Si(110) with singly terminated top-layer atoms (0.8 per nm² carrying F instead of H, any others keeping H), recoil ejection of SiF from the surface, kick along the outward normal to the group SiF as a whole, which has 3 Si-Si bonds to the surface and whose Si lies 1.31 Å below the highest atom, 1.25 nm² cell at 0 K, one trajectory after a recoil of 10.1 eV / r²SCAN molecular dynamics / net rise of the SiF over the first 93.6 fs 3.53 Å / net rise of the SiF over the first 120.6 fs 4.01 Å